Calculated properties

## TaNb3N4 (space group P21/m), at 12 GPa
rSCAN results
remark: doubtful: the cells may differ in a second way, such as a distortion that only some of them made, so their differences needn't come from the stated change
electronic density of states near the Fermi level (within about 0.4 eV): 0.342 states/eV per atom

## Ti4CoNi8Al3 (space group P4/mmm), at 8 GPa
HSEsol results
electronic density of states near the Fermi level (within about 0.4 eV): 0.396 states/eV per atom
spin polarization P close to the Fermi level: 30.02 %
largest single-site spin moment (m_max): 2.042 μB

## Mo4ReS6Te4 (space group R3m)
rev-vdW-DF2 results
electronic density of states near the Fermi level (within about 0.4 eV): 0.285 states/eV per atom

## Nb4Mn4Ni4Al3Ga (space group P-43m)
PBEsol+SOC results
electronic density of states near the Fermi level (within about 0.4 eV): 0.845 states/eV per atom

## BaZn2 (space group C2/c)
DFT (PBEsol) results
electronic density of states near the Fermi level (within about 0.4 eV): 0.675 states/eV per atom

## Ge4S5Te3 (space group P3m1)
DFT-LDA results
electronic density of states near the Fermi level (within about 0.4 eV): 0.388 states/eV per atom

## C4N5S3 (space group P-1), at 1.5 GPa
HSE06+D3(BJ) results
electronic density of states near the Fermi level (within about 0.4 eV): 0.133 states/eV per atom

## Pd3Au2Al (space group Cmmm), -3% biaxial strain in the (001) plane
DFT (r2SCAN) results
electronic density of states near the Fermi level (within about 0.4 eV): 0.302 states/eV per atom
strain energy E_s: 8.741 meV atom⁻¹
mean biaxial stress (tension positive): -3.067 GPa

## Mn2Pd3Ag4Au2 (space group C2/m), spins alternating (001) planes
DFT (r2SCAN) results
electronic density of states near the Fermi level (within about 0.4 eV): 0.351 states/eV per atom
largest single-site spin moment (m_max): 4.394 μB
ΔE vs. FM start: 16.19 meV per Mn atom

## NbW3Se5Te3 (space group P3m1), +3% uniaxial strain along [0001], other dimensions held
DFT-LDA results
electronic density of states near the Fermi level (within about 0.4 eV): 0.277 states/eV per atom

## RuIn2 (space group P4/mmm)
hybrid DFT (HSE06) results
electronic density of states near the Fermi level (within about 0.4 eV): 0.341 states/eV per atom
G_H: 63.30 GPa
modulus of elasticity (Hill average): 161.4 GPa
ν (Hill average): 0.275
polycrystalline longitudinal elastic wave velocity v_l: 4.823 km s⁻¹
isotropic aggregate V_S: 2.688 km s⁻¹

## NiIn5 (space group I4/mcm), +0.75% biaxial strain in the (001) plane
DFT (PBEsol) results
electronic density of states near the Fermi level (within about 0.4 eV): 0.351 states/eV per atom
strain energy E_s: 0.412 meV atom⁻¹
mean biaxial stress (tension positive): 0.363 GPa

## NbWS5 (space group P21/m)
TM results
electronic density of states near the Fermi level (within about 0.4 eV): 0.159 states/eV per atom

## Pt2Al (space group Pnma), +2.4% biaxial strain in the (010) plane, other dimensions held
DFT (PBEsol) results
electronic density of states near the Fermi level (within about 0.4 eV): 0.384 states/eV per atom
strain energy E_s: 23.52 meV atom⁻¹
mean biaxial stress (tension positive): 10.18 GPa

## TaW3Se8 (space group P-6m2), -2% uniaxial strain along [11-20]
MVS results
electronic density of states near the Fermi level (within about 0.4 eV): 0.177 states/eV per atom

## Pt5PdTe12 (space group C2/m)
r2SCAN-L results
electronic density of states near the Fermi level (within about 0.4 eV): 0.361 states/eV per atom

## MnCo3Ga2 (space group P-3m1), +2.4% uniaxial strain along [1-100]
BEEF-vdW results
electronic density of states near the Fermi level (within about 0.4 eV): 0.659 states/eV per atom
spin polarization P close to the Fermi level: 28.84 %
largest single-site spin moment (m_max): 2.977 μB

## CrZn12 (space group Im-3)
DFT (r2SCAN) results
remark: not the ground state
electronic density of states near the Fermi level (within about 0.4 eV): 0.341 states/eV per atom
spin polarization P close to the Fermi level: 3.05 %
largest single-site spin moment (m_max): 3.394 μB

## Sc2Pt8Bi (space group P4/mmm)
TPSS results
electronic density of states near the Fermi level (within about 0.4 eV): 0.448 states/eV per atom

## lanthanum chromate(V) (space group I4_1/a), spins ferromagnetic
vdW-DF-cx results
electronic density of states near the Fermi level (within about 0.4 eV): 0.390 states/eV per atom
spin polarization P close to the Fermi level: 95.44 %
largest single-site spin moment (m_max): 0.880 μB

## FePtF6 (space group P-31c), spins ferromagnetic
mBEEF results
electronic density of states near the Fermi level (within about 0.4 eV): 0.351 states/eV per atom
spin polarization P close to the Fermi level: -98.26 %
largest single-site spin moment (m_max): 4.047 μB

## HfW4Se10 (space group P-3m1)
rev-vdW-DF2 results
electronic density of states near the Fermi level (within about 0.4 eV): 0.450 states/eV per atom

## Al3B4N4P3 (space group Imm2)
r2SCAN+rVV10 results
remark: doubtful
electronic density of states near the Fermi level (within about 0.4 eV): 0.125 states/eV per atom

## Co2Ni9As (space group P4/mmm), -2.4% biaxial strain in the (001) plane, other dimensions held
DFT (r2SCAN) results
electronic density of states near the Fermi level (within about 0.4 eV): 0.936 states/eV per atom
spin polarization P close to the Fermi level: -65.00 %
largest single-site spin moment (m_max): 1.980 μB